Simulation summary

One Kr atom in densified a-SiO<sub>2</sub> (site of lowest insertion energy in one supercell, nearest atom of the unperturbed glass 2.42 Å from its center, tightest contact Kr–O 2.82 Å) was studied in r2SCAN on r2SCAN+rVV10 geometries (remark: not checked against measurements; the glass is a bond-switching model), where its solution energy (from the free gas, negative if bound) equals 0.88 eV. Al on N's site in WN (space group Pm-3m) was studied in r2SCAN (remark: not checked against measurements), where its solution energy (against bulk Al and N2) equals 1.15 eV. One triplet O2 molecule in amorphous SiO<sub>2</sub> with one OH group per six Si atoms (Si<sub>36</sub>O<sub>75</sub>H<sub>6</sub> model) (site of lowest insertion energy in one supercell, nearest atom of the unperturbed glass 2.93 Å from its center, tightest contact O–H 2.77 Å) was studied in rev-vdW-DF2 on r2SCAN+rVV10 geometries (remark: not checked against measurements; the glass is a bond-switching model; the search can miss sites where the gas takes an electron or reacts), where its solution energy (from the free gas, negative if bound) equals -0.19 eV. Substitutional gold on the nickel site (Au<sub>Ni</sub>) in NiSi (space group Pnma) (chemical potentials bounded by the elemental phases or spontaneous vacancy formation, competing compounds not considered) was studied in optB86b-vdW on r2SCAN geometries (remark: not checked against measurements), where its solution energy (Ni-rich, Au from bulk Au) equals 1.77 eV and its solution energy (Si-rich, Au from bulk Au) equals 0.79 eV. Within PBEsol on r2SCAN geometries, substitutional copper on the nitrogen site (Cu<sub>N</sub>) in N<sub>5</sub>Ta<sub>4</sub> (space group I4/m) (lowest-energy inequivalent site, rich limits bounded by the elemental phases or spontaneous vacancy formation, competing compounds not considered) (remark: not checked against measurements) is found to have a solution energy (Ta-rich, Cu from bulk Cu) of 1.43 eV and a solution energy (N-rich, Cu from bulk Cu) of 3.70 eV. Within PBEsol on r2SCAN geometries, an added Zr atom in a-Ta<sub>36</sub>Si<sub>14</sub>N<sub>50</sub> (largest interstitial voids as initial sites, relaxed, arithmetic mean over sites) (remark: not checked against measurements; a learned potential made the glass; the glass settled further at some sites) is found to have a solution energy (against bulk Zr) of -2.17 eV. Within r2SCAN, an added Ti atom in a-WN (largest interstitial voids as initial sites, relaxed, arithmetic mean over sites) (remark: not checked against measurements; a learned potential made the glass) is found to have a solution energy (against bulk Ti) of -2.34 eV. One Kr atom in amorphous SiOCN with 11 at.% H (Si<sub>40</sub>O<sub>40</sub>N<sub>18</sub>C<sub>10</sub>H<sub>14</sub> model) (site of lowest insertion energy in one supercell, nearest atom of the unperturbed glass 2.99 Å from its center, tightest contact Kr–H 3.00 Å) was studied in PBE0-D3(BJ) on r2SCAN+rVV10 geometries (remark: not checked against measurements; the glass is a bond-switching model), where its solution energy (from the free gas, negative if bound) equals -0.33 eV. Within r2SCAN+rVV10 on r2SCAN geometries, an extra Ga atom in PSG with P:Si = 1:8 (charge state q = +2, electron chemical potential at midgap, average over the cells' most stable sites) (remark: not checked against measurements; the glass is a bond-switching model) is found to have a solution energy (against bulk Ga) of 2.93 eV and a solution energy (against a free Ga atom) of -0.10 eV. Within r2SCAN+rVV10 on r2SCAN geometries, an interstitial In solute atom in hydrogenated amorphous silicon carbonitride SiCN:H (39% H) (charge state q = +2, electron chemical potential at midgap, average over the cells' most stable sites) (remark: not checked against measurements; the glass is a bond-switching model; charge or spin leaves the guest in some cells; the glass settled further in some cells) is found to have a solution energy (against bulk In) of 3.82 eV and a solution energy (against a free In atom) of 1.18 eV. One H2 molecule in ZrO<sub>2</sub> (amorphous) (site of lowest insertion energy in one supercell, nearest atom of the unperturbed glass 2.45 Å from its center, tightest contact H–O 2.38 Å) was studied in r2SCAN+rVV10 (remark: not checked against measurements; a learned potential made the glass; for the intact gas, which may also react with the glass), where its solution energy (from the free gas, negative if bound) equals 0.08 eV and its zero-point correction to the solution energy equals 0.14 eV. Within r2SCAN on r2SCAN+rVV10 geometries, one N2 molecule in Ta<sub>2</sub>O<sub>5</sub> (amorphous) (site of lowest insertion energy in one supercell, nearest atom of the unperturbed glass 3.24 Å from its center, tightest contact N–O 2.96 Å) (remark: not checked against measurements; a learned potential made the glass) is found to have a solution energy (from the free gas, negative if bound) of -0.05 eV.